{"compound": "YPt3P", "space_group": "P4mm", "method": "r²SCAN", "remark": "metallic, and in good metals electrons carry most of the heat", "electron thermal conductivity ke at 300 K (WF law) [W m⁻¹ K⁻¹]": 23, "bulk-to-shear modulus ratio": 2.56, "speed of longitudinal sound waves [km/s]": 4.55, "transverse elastic wave velocity vt [km/s]": 2.31, "average speed of sound [km/s]": 2.58, "Debye temperature (ΘD) [K]": 297, "theoretical minimum κL [W m⁻¹ K⁻¹]": 0.76}
{"compound": "tetragonal LaCoIrGe₂", "space_group": "I4̄m2, #119", "method": "r²SCAN", "remark": "metallic, and in good metals electrons carry most of the heat", "electron thermal conductivity ke at 300 K (WF law) [W m⁻¹ K⁻¹]": 39, "bulk-to-shear modulus ratio": 2.04, "speed of longitudinal sound waves [km/s]": 4.45, "transverse elastic wave velocity vt [km/s]": 2.43, "average speed of sound [km/s]": 2.71, "Debye temperature (ΘD) [K]": 306, "theoretical minimum κL [W m⁻¹ K⁻¹]": 0.75}